| compound | space group | case | theory | remark | result |
|---|---|---|---|---|---|
| Ga8P7As | Fmm2 | point defect Ge_P (site 3 of 3), site fraction 1/14 | r²SCAN+SOC | doubtful | ΔE_sub 1.66 eV |
| YSc2Cu | Cmcm | neutral Cu-on-Sc antisite, 32-atom cell, from the pure elements | r²SCAN+SOC | doubtful: it includes the strain energy of another functional's geometry | formation enthalpy 0.64 eV |
| BaThSb2 | R-3m | - | MACE-MPA-0 (machine-learned potential) | - | GH 27.48 GPa; VRH Young's modulus 68.70 GPa; single-crystal elastic constant C11 79.02 GPa; single-crystal elastic constant C12 22.84 GPa; single-crystal elastic constant C13 33.73 GPa; single-crystal elastic constant C33 74.35 GPa |
| ScCoP | Pnma | (010) surface, film thickness 5.6 Å | r²SCAN | - | specific surface energy 2.15 J/m2 |
| Pt2NiAl3 | P-4m2 | point defect Zn_Pt, site fraction 1/8 | PBEsol | - | mean density of states in a window of roughly ±0.4 eV centred on EF 0.527 states/eV per atom |
| Ca3ZrTa3N8 | R-3m | - | HISS | - | mean density of states in a window of roughly ±0.4 eV centred on EF 0.134 states/eV per atom |
| AuCu4Sn | F-43m | neutral Sn vacancy, 24-atom cell, from the pure elements | optB88-vdW | doubtful: it includes the strain energy of another functional's geometry | formation enthalpy 0.70 eV |
| Ni3Fe | P4/nmm | (100) surface, film thickness 3.7 Å | r²SCAN+rVV10 | - | WF 4.19 eV |
| Al2CO | I-42d | (110) surface, 7.8 Å film | rVV10 | - | conduction band minimum below the vacuum level 4.07 eV |
| Ga2SeS | P-6m2 | Hg substituting for Ga (site 2 of 4), 1 in 24 | BEEF-vdW | - | theoretical widest band gap in the vicinity of the Fermi level 0.700 eV; theoretical E_gap (HOMO-LUMO) 0.000 eV |
| In3GaAs4 | Pm | - | r²SCAN | - | cell length a 6.963 angstrom; lattice parameter b 4.226 angstrom; cell length c 7.339 angstrom |
| Ir5Sn7 | I4mm | - | r²SCAN | - | cell length a 8.579 angstrom; cell length c 6.500 angstrom |
| CuGa2AsSe2 | Cmc2_1 | (010) surface, film thickness 6.8 Å | SOGGA | - | E_vac − E_VBM 5.00 eV |
| La8AuZn2 | C2/m | - | PET-OMAD-S (machine-learned potential) | - | ΔHf -0.34 eV/atom |
| Ba2V5O9 | P4/mmm | point defect S_O (site 4 of 4), site fraction 1/18 | PBEsol | - | ΔE_sub 4.53 eV |
| Fe3Pt2Pd | P2/m | (001) surface, film thickness 13.0 Å | r²SCAN | - | WF 4.91 eV |
| Pb4Cd3Te2SSe4 | Cm | - | MS-B86bl | doubtful: it includes the strain energy of another functional's geometry | ΔHf -0.38 eV/atom |
| B2 TiRu | - | point defect Rh_Ti, site fraction 1/16 | HSE06 | - | ΔE_sub 3.22 eV |
| Pb2AlTaO6 | R-3 | Si substituting for Al, 1 in 4 | PBEsol | - | ΔE_sub 2.80 eV |
| Zr2PtGe2 | P4/mbm | (100) surface, film thickness 6.5 Å | HISS | - | theoretical energy gap 0.60 eV |
| TiRuRhZn | - | (110) film, about 9 Å thick, with Ir for the outermost Rh | HISS+SOC | - | WF 4.72 eV |
| Pb3CdSn2Se6 | P1 | point defect Ga_Pb (site 1 of 3), site fraction 1/6 | PBEsol | - | ΔE_sub 0.67 eV |
| BaCa4Te5 | C2/m | - | r²SCAN+SOC | doubtful: it includes the strain energy of another functional's geometry | ΔHf -1.93 eV/atom |
| Zr6NbRh5 | Immm | (001) surface, 13.7 Å film | HISS | - | WF 4.08 eV |
| Sr6ZnIn | C2/m | Hf substituting for Sr (12-fold site), 1 in 24 | r²SCAN | - | ΔE_sub 3.05 eV |
| Zr3Co4Ge4 | Immm | - | r²SCAN | - | mean density of states in a window of roughly ±0.4 eV centred on EF 0.679 states/eV per atom |
| Y2IrAuC | P4/mmm | - | rev-vdW-DF2 | - | mean density of states in a window of roughly ±0.4 eV centred on EF 0.384 states/eV per atom |
| Ca2FePbO6 | P2_1/c | - | PBEsol | not the ground state; doubtful: the moment doesn't fit the electron count, so bands are partly filled on this k-mesh | mean density of states in a window of roughly ±0.4 eV centred on EF 0.341 states/eV per atom; electron spin polarization in an energy window around EF -48.18 %; largest local spin magnetic moment μ_spin 2.143 μB |
| cotunnite HfO2 | - | (010) surface, film thickness 9.9 Å | HSE06 | - | mean nearest-neighbor separation 2.056 angstrom; geometric slab thickness excluding atomic radii 10.00 angstrom; minimum nearest-neighbour distance 1.963 angstrom |
| VNbO4 | I-4m2 | point defect Sn_Nb, 20% Sn doping | PBEsol | - | mean density of states in a window of roughly ±0.4 eV centred on EF 0.492 states/eV per atom; electron spin polarization in an energy window around EF 87.69 %; total spin moment per cell 8.878 μB; largest local spin magnetic moment μ_spin 1.453 μB |
| RbKCd2As2 | P-3m1 | - | r²SCAN | - | ΔHf -0.53 eV/atom |
| Ba4PdCuZn2 | P-6m2 | - | r²SCAN+rVV10 | - | theoretical energy gap 0.00 eV |